With r2SCAN+rVV10, we obtain for the etch step (*Si)SiH2Cl + HF(g) + H2O(g) → *SiH + H2O(g) + SiH2ClF(g) (HF breaking the last Si-Si back bond, with H2O as the proton's relay) on Si(111), with one H on each top Si atom (1.15 nm² cell) a newly formed Si–H bond distance in the product state of 1.50 angstrom.

Calculations on the etch step (*Si)SiF3 + HF(g) → *SiH + SiF4(g) (HF breaking the last Si-Si back bond; once the site has reacted with 2 F2) on Si0.5Ge0.5(100) (2×1) reconstruction with one F on each atom of the dimers (site where one silicon atom initially binds three fluorine atoms at 1.56, 1.59 and 1.60 Å and a second silicon at 2.34 Å, in-plane cell area 1.22 nm²) with r2SCAN+rVV10 (remark: one random arrangement of the alloy) yield a d(Si–H) of the new bond in the product of 1.48 angstrom.